CH3N(CH2)CH2CH2N(CH3)CH3 on the Al/Ni-terminated (110) surface of NiAl by rev-vdW-DF2 -> Bader net charge Q_ads -0.56 e, work function change upon adsorption at one adsorbate per 0.94 nm² -1.77 eV, ω_max of the adsorbate (harmonic) 3034 cm-1
SiMe3(NHSiMe3) adsorbed on α-cristobalite SiO2(101) with 2.4 OSiMe3 and 2.4 OH per nm², non-dissociative adsorption, θ = 0.61 nm⁻² by r2SCAN+rVV10 (remark: one of several forms of this termination) -> sum of the net atomic Bader charges over the adsorbate 0.00 e, adsorption-induced vacuum level shift 0.07 eV
CH3C(C)CHCC on O/Ru(0001) at an O precoverage of 11.8 atoms/nm², slab area 1.02 × 10⁻¹⁴ cm² per cell by rev-vdW-DF2 -> Bader net charge Q_ads -0.48 e, Δφ on adsorption -1.36 eV, ω_max of the adsorbate (harmonic) 3091 cm-1
RuF4 adsorbed on I-precovered (4.7 nm⁻²) Al-terminated RuAl(100), slab area 1.07 × 10⁻¹⁴ cm² per cell by rev-vdW-DF2 -> Bader net charge Q_ads -2.74 e, Δφ on adsorption 0.37 eV, ω_max of the adsorbate (harmonic) 467 cm-1
HCl adsorbed on Co/Si-terminated CoSi(100) precovered with 16.2 Si per nm², 1.17 nm² cell by rev-vdW-DF2 (remark: the surface itself rearranges; the layer rearranges into a lower form than its reference; the layer is metastable) -> Bader net charge Q_ads -0.11 e, Δφ on adsorption 0.50 eV, ω_max of the adsorbate (harmonic) 2237 cm-1
BF3 on fluorinated α-Al2O3(0001), bridging F density 15.3 × 10¹⁴ cm⁻², non-dissociative adsorption, θ = 0.73 nm⁻² by r2SCAN+rVV10 -> sum of the net atomic Bader charges over the adsorbate 0.00 e, adsorption-induced vacuum level shift 0.00 eV
adsorbed CN on bare Cu(111), non-dissociative adsorption, θ = 1.14 nm⁻² by r2SCAN+rVV10 -> sum of the net atomic Bader charges over the adsorbate -0.64 e, ΔΦ 0.68 eV, adsorbate spin magnetic moment from Hirshfeld partitioning (absolute value) 0.00 μB
Al(CH3CH(CH2)CH3)3Cl on Al-terminated Al3Ti(110) by rev-vdW-DF2 -> Bader net charge Q_ads -0.97 e, work function change upon adsorption at one adsorbate per 1.87 nm² 0.22 eV, ω_max of the adsorbate (harmonic) 3004 cm-1
CH2CNHCH on Co(0001) by rev-vdW-DF2 -> Bader net charge Q_ads -0.74 e, work function change upon adsorption at one adsorbate per 0.85 nm² -0.97 eV, ω_max of the adsorbate (harmonic) 3307 cm-1
CHC(C)O adsorbed on Rh(211) by rev-vdW-DF2 -> Bader net charge Q_ads -0.62 e, work function change upon adsorption at one adsorbate per 1.07 nm² 0.47 eV, ω_max of the adsorbate (harmonic) 2945 cm-1
SiFN(CH3)2* on Si-terminated NbSi2(10-12) by rev-vdW-DF2 -> Bader net charge Q_ads -0.60 e, work function change upon adsorption at one adsorbate per 1.53 nm² -0.44 eV, ω_max of the adsorbate (harmonic) 3031 cm-1
Ti(CH3)2Cp2 adsorbed on Si-terminated C54-TiSi2(111) precovered with 17.6 Ti per nm², slab area 1.82 × 10⁻¹⁴ cm² per cell by rev-vdW-DF2 (remark: the program warned about an electronic state; it may split as it lands) -> Bader net charge Q_ads -2.67 e, Δφ on adsorption -0.25 eV, ω_max of the adsorbate (harmonic) 3151 cm-1